Calculated properties

Pd6Cu2Ge (P-62m), neutral O interstitial, 27-atom cell by r2SCAN+D3(BJ) -> density of states N(E) averaged over approximately E_F ± 0.4 eV 0.551 states/eV per atom